Calculated properties

Ti-Co-Sn compound Ti₄CoSn in P4/mcc by SCAN+rVV10 => density of states within about 0.4 eV of the Fermi level 1.220 states/eV per atom
Pt-Cu-Al compound Pt₃Cu₂Al₁₀ in C2/m by HSE06 hybrid DFT (remark: doubtful) => density of states within about 0.4 eV of the Fermi level 0.312 states/eV per atom
zirconium niobium nitride (ZrNb₂N₃) in P6̄m2, oxygen on the nitrogen site (site 1 of 3), 1 in 24 by HSEsol => density of states within about 0.4 eV of the Fermi level 0.225 states/eV per atom
tantalum disilicide (TaSi₂) in P3₁12 by HISS+SOC => density of states within about 0.4 eV of the Fermi level 0.236 states/eV per atom
Ba-Mg-Pt-Zn compound BaMgPt₂Zn in I4̄m2 by GGA-PBEsol => density of states within about 0.4 eV of the Fermi level 0.360 states/eV per atom
TiSn₃S₄Te₄ in C2/m, neutral tellurium self-interstitial, 36-atom cell by HSE06 hybrid DFT => density of states within about 0.4 eV of the Fermi level 0.297 states/eV per atom
W3CrB4 in P1, Ga substituting for B (site 4 of 4), 1 in 16 by HSEsol+SOC => density of states within about 0.4 eV of the Fermi level 0.297 states/eV per atom
Hf3Rh2In3 in P31m, neutral Rh-on-Hf antisite, 48-atom cell by rev-vdW-DF2 => density of states within about 0.4 eV of the Fermi level 0.472 states/eV per atom